Computed values

| compound | symmetry | system | functional | result |
|---|---|---|---|---|
| PbZnTe2 | P3m1 | - | DFT (PBE) | cell volume per atom 37.6 Å³/atom |
| In4Te2SeS | P3m1 | +1% uniaxial strain along [11-20] | PET-OMat-S+D3(BJ) (machine-learned potential) | cell volume per atom 31.6 Å³/atom |
| YBi2O4Cl | P4/mmm | +0.75% uniaxial strain along [001] | PET-MAD-S 1.6 (machine-learned potential) | elastic strain energy 0.229 meV/atom; uniaxial tensile stress (negative in compression) 0.578 GPa |
| GaIn2Sc2N5 | R3m | - | PET-OMat-S+D3(BJ) (machine-learned potential) | elastic stiffness c44 88.10 GPa; ν (Hill average) 0.278; longitudinal acoustic velocity (polycrystalline average) 6.930 km s⁻¹; S-wave velocity of the polycrystalline material 3.844 km s⁻¹; θD from the mean sound velocity 565.0 K |
| TiCe | R-3m | on the lattice of CeHf | DFT (PBE) | calculated band gap 0.00 eV |
| ZnPdMn2 | P4/mmm | +1% biaxial strain in the (001) plane | DFT (PBE) | net spin moment 0.00 Bohr magnetons per atom |
| W7Mo | P-4m2 | +3% uniaxial strain along [110] | PET-OMat-S (machine-learned potential) | cell volume per atom 16.6 Å³/atom |
| SnPbSeTe | R3m | - | DFT (PBEsol) | cell volume per atom 29.7 Å³/atom |